When a surface Ir atom (bonded to 9 Ir, and to O of the adsorbate; 0.1 Å above the adsorbate-free surface's top heavy atom; one of 4 alike) beside the adsorbed product of the step O2 → O* + O* (O2 dissociates at its O-O bond) on adsorbate-free Ir(111) (θ = 0.98 nm⁻²) is calculated with RPBE ΔSCF on r²SCAN+rVV10 geometries (remark: the product may have lower forms), the Ir 4f7/2 binding energy (referenced to the Fermi level, calibrated to one measured line) is 60.56 eV and the Ir 4f7/2 chemical shift referenced to the substrate's own Ir 4f7/2 line is -0.25 eV.